{"compound": "WS2", "system": "two-dimensional (2D) nanosheet, uniaxially strained in-plane by +0.75%, normal to a shortest lattice vector", "method": "MACE-MPA-0 (machine-learned potential)", "strain energy [meV/atom]": 0.400, "σ_2D (uniaxial, tensile positive) [N/m]": 0.539}
{"compound": "ordered Ta0.5Nb0.5As", "space_group": "Imm2", "system": "under biaxial strain of -1% in the (001) plane", "method": "PET-OMat-S (machine-learned potential)", "strain energy [meV/atom]": 3.476, "mean in-plane stress σ_∥ (positive = tensile) [GPa]": -3.161}